Computed values

At the RPBE//r2SCAN+rVV10 level, O-covered TiN(100) at a coverage of 16.8 O atoms/nm², starting from the clean surface (0.71 nm² cell) (remark: a rebuilt layer, which a real surface needn't reach; the slab may be too thin) shows a WF of 4.36 eV and a ΔΦ relative to the unmodified surface of 1.73 eV. According to rev-vdW-DF2, an adlayer of CH3C on Pt(111) (1.29 nm² cell) has a work function at a coverage of 0.8 per nm² of 5.48 eV, an average QTAIM (Bader) charge per adsorbate at 0.8 nm⁻² of -0.03 e, a work function at a coverage of 3.1 per nm² of 4.47 eV, an average QTAIM (Bader) charge per adsorbate at 3.1 nm⁻² of -0.07 e, a work function at a coverage of 4.7 per nm² of 4.00 eV and an average QTAIM (Bader) charge per adsorbate at 4.7 nm⁻² of -0.09 e. At the PBEsol on rescaled r2SCAN geometries level, a substrate-free layer, 0.69 nm thick, parallel to the (111) plane of aluminum (Al) (Fm3̄m) (3 atomic layers, with 7.3 Cl atoms/nm² adsorbed in an ordered layer on the top face) (remark: this method missed its lab check on elements' work functions; partly reconstructed from the ideal cut) shows an average work function of the top and bottom surfaces of 4.40 eV. At the rev-vdW-DF2 level, NH₃/Mo(321) (1.11 nm² cell) shows a work function at a coverage of 7.2 per nm² of 2.27 eV and an average QTAIM (Bader) charge per adsorbate at 7.2 nm⁻² of -0.10 e. At the rev-vdW-DF2 level, atomic silicon overlayer on the ruthenium (101̄5) surface (1.35 nm² cell) shows a work function at a coverage of 0.7 per nm² of 4.91 eV, an average QTAIM (Bader) charge per adsorbate at 0.7 nm⁻² of 0.29 e, a work function at a coverage of 3.0 per nm² of 5.05 eV, an average QTAIM (Bader) charge per adsorbate at 3.0 nm⁻² of 0.27 e, a work function at a coverage of 5.9 per nm² of 4.97 eV and an average QTAIM (Bader) charge per adsorbate at 5.9 nm⁻² of 0.30 e. At the rev-vdW-DF2 level, Al adatom layer on Al-terminated Ni₂Al₃(101̄1) (1.21 nm² cell) (remark: the program warned about an electronic state) shows a work function at a coverage of 6.6 per nm² of 4.28 eV, an average QTAIM (Bader) charge per adsorbate at 6.6 nm⁻² of 0.00 e, a work function at a coverage of 8.3 per nm² of 4.35 eV, an average QTAIM (Bader) charge per adsorbate at 8.3 nm⁻² of -0.01 e, a work function at a coverage of 10.8 per nm² of 4.43 eV and an average QTAIM (Bader) charge per adsorbate at 10.8 nm⁻² of 0.02 e. At the rev-vdW-DF2 level, atomic silicon overlayer on the iridium (211) surface (1.09 nm² cell) (remark: at best metastable in rev-vdW-DF2) shows a work function at a coverage of 16.4 per nm² of 4.72 eV and an average QTAIM (Bader) charge per adsorbate at 16.4 nm⁻² of 0.54 e. According to rev-vdW-DF2, an adsorbate layer of CN on Al₃Ti(110) with Al termination (1.4 nm² cell) (remark: the surface itself rearranges; lies above a mixture of thinner and denser layers in rev-vdW-DF2) has a work function at a coverage of 5.7 per nm² of 4.73 eV. At the r2SCAN+rVV10 level, a full inhibitor layer of acetic acid (bound by AcOH → C2H3O2* + H*) on clean (001) surface of C54-type TiSi₂ (1.57 nm² cell, 3.2 molecules per nm²) (remark: the slab has a lower form) shows an electron work function of 3.73 eV. At the PBEsol on rescaled r2SCAN geometries level, a free-standing 0.43 nm thick (110) film of Mo3Si (Pm-3n) (5 atomic layers, both faces Si-terminated) (remark: this method missed its lab check on elements' work functions) shows a work function Φ of 4.60 eV. At the rev-vdW-DF2 level, H adatom layer on Al₃Sc(111) terminated by both Al and Sc atoms (1.16 nm² cell) (remark: the surface itself rearranges; at best metastable in rev-vdW-DF2) shows a work function at a coverage of 20.7 per nm² of 4.31 eV. At the r2SCAN+rVV10 level, a coherent epitaxial Mg layer on clean TiN(100) (1 monolayer) shows a WF of 3.07 eV, a min. distance, first deposited layer to substrate nitrogen atoms of 2.15 Å and a magnitude of the topmost atomic layer's Hirshfeld magnetic moment per atom (spin only) of 0.00 μ_B. At the rev-vdW-DF2 level, an adsorbed layer of N,N'-dimethylacetamidinate (Me-amd) ligands on nickel (111) (1.32 nm² cell, Me-amd: N,N'-dimethylacetamidinate) (remark: a forced packing, past saturation) shows a work function at a coverage of 4.5 per nm² of 2.37 eV and an average QTAIM (Bader) charge per adsorbate at 4.5 nm⁻² of -0.51 e. At the r2SCAN+rVV10 level, a pseudomorphic Ta film on Au(111) (1 monolayer) shows a WF of 5.39 eV, a min. distance, first deposited layer to substrate gold atoms of 2.83 Å, an atoms-in-molecules (AIM) charge per atom of the first layer of 0.45 e, a magnitude of the topmost atomic layer's Hirshfeld magnetic moment per atom (spin only) of 0.00 μ_B and a surface-layer d-band centre with respect to the Fermi level of 0.83 eV. At the rev-vdW-DF2 level, CH₃O* on Al-terminated θ-CuAl₂(001) (1.46 nm² cell) shows a work function at a coverage of 0.7 per nm² of 3.70 eV, an average QTAIM (Bader) charge per adsorbate at 0.7 nm⁻² of -0.97 e, a work function at a coverage of 2.7 per nm² of 2.79 eV and an average QTAIM (Bader) charge per adsorbate at 2.7 nm⁻² of -0.99 e. At the rev-vdW-DF2 level, the CH₃C adlayer on the Si-terminated (101̄1) surface of hexagonal MoSi₂ (1.07 nm² cell) (remark: the surface itself rearranges) shows a work function at a coverage of 7.5 per nm² of 3.86 eV, an average QTAIM (Bader) charge per adsorbate at 7.5 nm⁻² of -1.78 e, a work function at a coverage of 8.4 per nm² of 3.87 eV, an average QTAIM (Bader) charge per adsorbate at 8.4 nm⁻² of -1.73 e, a work function at a coverage of 9.4 per nm² of 3.79 eV and an average QTAIM (Bader) charge per adsorbate at 9.4 nm⁻² of -1.69 e.